Calculated properties

[r2SCAN] perovskite NdO3Sc, T/K = 600: percentage ratio of third-order to harmonic forces under classical thermal sampling = 20, four-phonon percentage of the total scattering rate of heat-carrying phonons = 16, 100 × κC/(κP + κC) = 22